HfF4 (-111), reaction HfH4* → Hf vacancy + HfH4(g) at a top Hf atom (originally bonded to 6 F), 1.78 nm² cell by RPBE//r²SCAN+rVV10 (remark: not checked against measurements) => desorption energy (E_des) of the etch product 2.59 eV
bare β-Si3N4(10-10), recoil ejection of Si from the surface, kick along the outward normal to the Si atom, which has 3 Si-N bonds to the surface and lies 0.08 Å below the highest atom, 1.32 nm² cell at 0 K by r²SCAN+rVV10 on r²SCAN geometries (remark: not checked against measurements) => frozen-geometry removal energy E_rem of neutral Si 13.63 eV
non-crystalline Ga-Zn oxide of metal composition Ga:Zn = 1:1, Zn atom (bonded to 5 O; to 4 O without the defect; 3.54 Å from the defect) at interstitial H (charge -1; as H on metal; nearest metals Ga at 1.6 Å, Zn at 2.1 Å, Ga at 2.9 Å, Zn at 3.0 Å and Zn at 3.3 Å) by DFT (r2SCAN) (remark: such values missed their lab check; a learned potential made the glass; usually not the lowest form at this charge) => C_Q (e²qQ/h) of ⁶⁷Zn 14.9 MHz, η_Q 0.61
amorphous Ta2O5 with 4.7 OH per nm², reaction O-H* + AlCl3 → O-AlCl2* + HCl (first ligand exchange), 1.27 nm² cell by r²SCAN+rVV10 (remark: this method missed its lab check on barriers; a higher saddle may lie on the way; one patch of a glass that a learned potential made; other bonds change too) => activation barrier relative to the adsorbed state 1.19 eV
Hf0.5Zr0.5O2 (polar orthorhombic, Pca2_1) co-doped with Gd on 6.25% and Si on 3.12% of cation sites, with charge-compensating vacancies on 1.56% of the O sublattice, stress-free, one quasi-random Zr15Hf14Gd2SiO63 cell by DFT (LDA) (remark: not checked against measurements) => polycrystalline bulk modulus in the Hill approximation 216 GPa, G_VRH 94 GPa
In_3 on clean β-Mo2N(001), unreacted with the surface by r²SCAN+rVV10 (remark: this method missed its lab check; the slab's magnetism may be an artefact) => energy of the non-flat (heaped or upright) geometry referenced to the flat-lying geometry 0.86 eV
a-InGaZnO (In:Ga:Zn = 5:1:6), Zn atom (with a share of the trapped electrons; neighbours O at 1.92, 2.03 and 2.11 Å; nearest metal In at 2.56 Å; 1.76 Å from the defect) at an O vacancy with one H 3.7 Å away (charge -1; as H on metal; the missing O was bonded to 2 In and 2 Zn; the metals nearest to the vacant site are Zn at 1.8 Å, In at 2.0 Å, Zn at 2.3 Å, In at 2.7 Å and In at 3.4 Å) by DFT (r2SCAN) (remark: such values missed their lab check; a learned potential made the glass; it may ionize in a larger cell; metals trap two of the electrons, and in HSE06 such forms are almost never as stable as charge +1) => C_Q (e²qQ/h) of ⁶⁷Zn -19.0 MHz, η_Q 0.68
clean Al(111), surface Al atom (bonded to 9 Al, and to Ga of the adsorbate; level with the adsorbate-free surface's top heavy atom; one of 3 alike) beside the adsorbed product of the step GaMe3 → GaMe2* + Me*, coverage 0.91 per nm² by PBEsol ΔSCF on r²SCAN+rVV10 geometries (remark: its lab check passed, but had no case like this; the product may have lower forms) => Al 2p3/2 core-level binding energy relative to E_F (calibrated against one experimental peak) 72.67 eV, Al 2p3/2 binding energy shift relative to the substrate peak 0.03 eV
HfZrO4 (space group Pc), Sr on Hf's site next to Ta on Hf's site, polar orthorhombic phase, Hf and Zr in alternate (001) planes, charge 0, spin 1/2, about C1 symmetry, nucleus: Sr with 8 O at 2.32 to 3.05 Å, part of the defect, 2.33 Å from the atom with the most spin by r²SCAN on HSE06 geometries (remark: this charge is never the stable one; the sign means little, as η is near 1) => electric quadrupole coupling constant of strontium-87 -40.9 MHz
Ca atom inserted into amorphous La2Si2O7, mean over cells' lowest sites by r²SCAN+rVV10 on r²SCAN geometries (remark: not checked against measurements; a learned potential made the glass; a charge between them is left out, as it didn't stay on the guest) => trap level E_t − E_v (2+/0) 4.08 eV
a regular Si-O bond near the interface of HfO2 on Si(001), 0.4 Å into the Si from interface 1, the upper (001) face of Si against HfO2, total charge 0, reaction: among the atoms of Si-O + HF, a step that breaks Si-O, Hf-O, O-Hf, O-H, Hf-F, Hf-O, O-Hf, Hf-O and Hf-F and forms Si-F, O-H, O-Hf, O-Hf, Hf-O, Hf-O and O-Hf by DFT (r2SCAN) (remark: one path at one site in one model; may include a change elsewhere in the stack; not checked against measurements) => IS energy referenced to the separated reactants, neutral site and gas-phase HF -0.88 eV, final-state energy relative to the isolated neutral site and gas-phase HF 1.40 eV
InGaZnO4 with an amorphous structure, reaction In-O + H2 → In-H + H-O of one molecule with one In-O bond, at one 2.19 Å bond picked as typical, with the attacked In bonded to 6 O, and the leaving O to 4 In at angles of 108°, 112° and 139° to the bond, before the molecule comes by r²SCAN+rVV10 (remark: a learned potential made the glass) => Bader charge on In at the site of attack 1.96 e, Bader charge on the leaving O atom -1.28 e